According to HSE06+D3, PbB<sub>2</sub>Se<sub>4</sub> (P2<sub>1</sub>/c) has a calculated least direct gap of 1.99 eV, a density of 6.24 g/cm³ and an energy above competing phases of 6 meV/atom.